Computed values

We ran r2SCAN+rVV10 on the reaction Si-O + H2O → Si-OH + H-O of one molecule with one Si-O bond in SiO2 glass of ordinary density modelled by the bond-switching method (at one 1.64 Å bond picked for a low product, with the attacked Si bonded to 4 O, and the leaving O to 2 Si at an angle of 143° to the bond, in the product) (remark: the glass is a bond-switching model) and found that its net Bader charge of the silicon atom under attack is 3.25 e, its Bader charge on the leaving O atom is -1.46 e, its QTAIM charge of the molecule's O atom is -1.48 e and its AIM charge on the hydrogen atom being transferred is 0.66 e.
We ran PBE0-D3(BJ)//ωB97X-D3(BJ) on the gas-phase dissociation InMeEt → InMe + C2H5 (remark: not checked against measurements) and found that its bond cleavage energy at 0 K is 0.88 eV.
We ran rev-vdW-DF2 on the reaction Ru(tmm)* → Ru(CH2C(CH)CH2)* + H* on Ru/Si-terminated CsCl-type RuSi(110) (tmm: trimethylenemethane) (remark: this method missed its lab check) and found that its ETS − EIS, with the adsorbed reactant as initial state is 1.05 eV.
When the Si-Sr pair (Si_{Hf}–Sr_{Hf}) in monoclinic HfO2 in #14 (charge -2, C1 symmetry, local vibrational mode: the highest of 3, mainly a stretch of O-Si) is calculated with r²SCAN, the modal KE fraction (O neighbour, 1.62 Å from defect Si) is 0.75 and the KE(defect Si)/KE(mode) is 0.18.